We ran HISS on HfNb₂B₄ (#71) and found that its mean density of states in a window of roughly ±0.4 eV centred on EF is 0.137 states/eV per atom.
We ran HSE12s on Sr_Ca in CaTaAs₂ (#166) (sublattice concentration 1/7) and found that its mean density of states in a window of roughly ±0.4 eV centred on EF is 0.350 states/eV per atom.
We ran PBEsol on N substituting for O in cubic ReO3 (Pm-3m) (2.08% N) and found that its mean density of states in a window of roughly ±0.4 eV centred on EF is 0.214 states/eV per atom.
We ran HSE06 on Sr_La in LaYRu₂Si₂ (#99) (x_Sr = 25%) and found that its mean density of states in a window of roughly ±0.4 eV centred on EF is 0.471 states/eV per atom.